{"compound": "MgTi2B6", "space_group": "P6/mmm", "method": "vdW-DF-cx", "density of states N(E) averaged over approximately EF ± 0.2 eV [states/eV per atom]": 0.206}
{"compound": "Pt₇Cu", "space_group": "Fm3̄m", "system": "+1% equibiaxial strain in (001)", "method": "optB88-vdW", "density of states N(E) averaged over approximately EF ± 0.2 eV [states/eV per atom]": 1.271}
{"compound": "Li2NbF6", "space_group": "P312", "method": "r2SCAN", "density of states N(E) averaged over approximately EF ± 0.2 eV [states/eV per atom]": 0.827}
{"compound": "Y₂CoNi₄Si₃", "space_group": "P4̄m2", "method": "LDA (VWN)", "density of states N(E) averaged over approximately EF ± 0.2 eV [states/eV per atom]": 0.863, "spin polarisation in the vicinity of the Fermi level [%]": -21.53, "largest local spin magnetic moment μ_spin [Bohr magnetons]": 1.390}
{"compound": "TiRu₃Al₅", "space_group": "Imm2", "system": "at p = 7.5 GPa", "method": "LDA", "density of states N(E) averaged over approximately EF ± 0.2 eV [states/eV per atom]": 0.424}
{"compound": "SrScO₃", "space_group": "Pm3̄m", "method": "r2SCAN+SOC", "density of states N(E) averaged over approximately EF ± 0.2 eV [states/eV per atom]": 0.938}
{"compound": "Sc4Te3Se", "space_group": "Cmmm", "system": "+2.4% uniaxial strain along [100]", "method": "SCAN", "density of states N(E) averaged over approximately EF ± 0.2 eV [states/eV per atom]": 0.611}
{"compound": "InGaAl2Sb4", "space_group": "P222", "system": "+2.25% shear strain between [010] and [100]", "method": "PBEsol", "density of states N(E) averaged over approximately EF ± 0.2 eV [states/eV per atom]": 0.385, "strain energy per atom [meV atom⁻¹]": 1.158, "τ_shear [GPa]": 0.632}
{"compound": "Ti2TaFe", "space_group": "P4/mmm", "method": "WC", "density of states N(E) averaged over approximately EF ± 0.2 eV [states/eV per atom]": 0.859, "mean magnitude of the group velocity on the Fermi surface [10⁵ m/s]": 3.229}
{"compound": "NbCu₄", "space_group": "I4/m", "method": "HSE06", "density of states N(E) averaged over approximately EF ± 0.2 eV [states/eV per atom]": 0.507}
{"compound": "Nb₃Pt₂", "space_group": "P6₃/mmc", "method": "PBEsol", "density of states N(E) averaged over approximately EF ± 0.2 eV [states/eV per atom]": 0.919, "elastic stiffness constant C11 [GPa]": 188.2, "elastic stiffness constant C12 [GPa]": 188.4, "elastic stiffness constant C13 [GPa]": 170.9, "elastic stiffness constant C33 [GPa]": 300.4, "elastic stiffness constant C44 [GPa]": 80.39}
{"compound": "Sc₂Ni₆B", "space_group": "Fm3̄m", "system": "+2.4% strain along [110], no Poisson relaxation", "method": "PBEsol", "density of states N(E) averaged over approximately EF ± 0.2 eV [states/eV per atom]": 0.661, "strain energy per atom [meV atom⁻¹]": 3.350, "σ (uniaxial, tension positive) [GPa]": 4.232}
{"compound": "FeRh₂Al₃", "space_group": "P4/mmm", "method": "OFR2", "density of states N(E) averaged over approximately EF ± 0.2 eV [states/eV per atom]": 0.443}
{"compound": "Cu₃Ge", "space_group": "P6₃/mmc", "method": "PBEsol", "density of states N(E) averaged over approximately EF ± 0.2 eV [states/eV per atom]": 0.261}
{"compound": "Y2Sc2O", "space_group": "P4/mmm", "method": "rev-vdW-DF2", "density of states N(E) averaged over approximately EF ± 0.2 eV [states/eV per atom]": 1.094}
{"compound": "VNi4S4", "space_group": "I-42m", "method": "HSE06", "density of states N(E) averaged over approximately EF ± 0.2 eV [states/eV per atom]": 0.592}